Calculated properties

With LDA, we obtain for h-BN (P63/mmc) (+1.5% biaxial strain in the (0001) plane, other dimensions held) a strain energy of 12.50 meV atom⁻¹ and an average of the two in-plane principal stresses (tension taken as positive) of 16.24 GPa.
Calculations on rhombohedral AsCd2Cl (No. 160) (ε_biax = +1.6% in the (0001) plane) with WC yield a strain energy of 4.392 meV atom⁻¹ and an average of the two in-plane principal stresses (tension taken as positive) of 1.549 GPa.
With PET-OMat-S (machine-learned potential), we obtain for a two-dimensional crystal of MoSSe (+3% in-plane biaxial strain) a strain energy of 23.05 meV atom⁻¹ and an avg. in-plane σ2D (tension > 0) of 3.869 N/m.
With PET-OMAD-S (machine-learned potential), we obtain for SnPb2S3 (I4/mmm) (+1.5% uniaxial strain along [001]) a strain energy of 2.213 meV atom⁻¹ and a σ (uniaxial, tension positive) of 1.843 GPa.
Calculations on orthorhombic BiI2S2Sb (No. 31) ([100] axis strained uniaxially by +1%) with SevenNet-0+D3(BJ) (machine-learned potential) yield a strain energy of 0.353 meV atom⁻¹ and a σ (uniaxial, tension positive) of 0.385 GPa.
Calculations on wurtzite gallium(III) arsenide (No. 186) ([11-20] axis strained uniaxially by +3.6%) with r2SCAN yield a strain energy of 10.27 meV atom⁻¹ and a σ (uniaxial, tension positive) of 4.027 GPa.
With PET-MAD-S 1.6 (machine-learned potential), we obtain for orthorhombic Hf2N7Nb4Ti (No. 44) (+1.12% [100]/[001] shear strain) a strain energy of 0.839 meV atom⁻¹ and a shearing stress of 2.190 GPa.
With PET-MAD-S 1.6 (machine-learned potential), we obtain for MgZn2O3 (Cmc21) (-1.5% biaxial strain in the (001) plane) a strain energy of 3.644 meV atom⁻¹ and an average of the two in-plane principal stresses (tension taken as positive) of -3.349 GPa.
With SevenNet-0 (machine-learned potential), we obtain for Ti4MoCN4 (Imm2) (+1.5% uniaxial strain along [010]) a strain energy of 3.113 meV atom⁻¹ and a σ (uniaxial, tension positive) of 6.678 GPa.
Calculations on orthorhombic zinc metasilicate (No. 44) (ε_biax = +1.2% in the (100) plane) with rigid-ion Morse (force field) yield a strain energy of 2.883 meV atom⁻¹ and an average of the two in-plane principal stresses (tension taken as positive) of 4.113 GPa.
Calculations on trigonal AsGa3Sb2 (No. 156) ([1-100] axis strained uniaxially by +2.4%) with PET-MAD-S 1.6 (machine-learned potential) yield a strain energy of 4.031 meV atom⁻¹ and a σ (uniaxial, tension positive) of 2.010 GPa.
With PET-OMat-S (machine-learned potential), we obtain for RbCl (Pm-3m) (+1% biaxial strain in the (110) plane, other dimensions held) a strain energy of 0.736 meV atom⁻¹ and an average of the two in-plane principal stresses (tension taken as positive) of 0.357 GPa.